Compound, Space group, Case, Functional, Result
Dy2O3, Ia-3, interstitial Cr, DFT (r2SCAN), "distance from the Cr atom to its nearest neighbour, O (charge +5) 1.73 Å; distance from the Cr atom to its nearest neighbour, O (charge +4) 1.80 Å; distance from the Cr atom to its nearest neighbour, O (charge +3) 2.04 Å; distance from the Cr atom to its nearest neighbour, O (charge +1) 2.19 Å"
zircon (ZrSiO4), -, Cr substitutional on Si, hybrid DFT (HSE06), "distance from the Cr atom to its nearest neighbour, O (charge +2) 1.61 Å; displacement of the Cr atom from the lattice site (charge +2) 0.00 Å; distance from the Cr atom to its nearest neighbour, O (charge +1) 1.66 Å; displacement of the Cr atom from the lattice site (charge +1) 0.00 Å; distance from the Cr atom to its nearest neighbour, O (charge 0) 1.73 Å; displacement of the Cr atom from the lattice site (charge 0) 0.00 Å"